{"formula": "AlGaN2", "sg": "Pmm2", "case": "3:3 superlattice", "xc": "DFT-PBE", "CBM effective mass [m_e]": 0.23}
{"formula": "MoS2", "case": "2D sheet, 2L, θ = 180°, S atop S", "xc": "rSCAN", "computed VBM–CBM gap [eV]": 1.64}